DFT results

ZnO:Mo (P63mc, [Mo] = 1.2×10²¹ cm⁻³, 2.78% of Zn sites) (periodically repeated neutral impurity with 3m point symmetry, at the pure host's r2SCAN lattice constants, SOC not included) was studied in r2SCAN meta-GGA (remark: not checked against measurements), where its theoretical mean energy of the majority-spin Mo d level in the gap (above the valence band edge) equals 0.92 eV, its theoretical bottom of the majority-spin Mo d level in the gap (above the valence band edge) equals 0.9 eV, its theoretical top of the majority-spin Mo d level in the gap (above the valence band edge) equals 0.950 eV, its filling of the majority-spin Mo d level in the gap equals 100 % and its share on Mo of the majority-spin Mo d level in the gap equals 69 %.
ZnO:Mo (P63mc, [Mo] = 2.6×10²¹ cm⁻³, 6.25% of Zn sites) (periodically doped with neutral impurities, r2SCAN cell parameters from before doping, excluding SOC) was studied in TASK on r2SCAN geometries (remark: not checked against measurements; dopant states pin the Fermi level, so the carrier count is an estimate), where its theoretical mean energy of the majority-spin Mo d level in the gap (above the valence band edge) equals 1.79 eV, its theoretical bottom of the majority-spin Mo d level in the gap (above the valence band edge) equals 1.70 eV, its theoretical top of the majority-spin Mo d level in the gap (above the valence band edge) equals 1.90 eV, its filling of the majority-spin Mo d level in the gap equals 100 % and its share on Mo of the majority-spin Mo d level in the gap equals 75 %.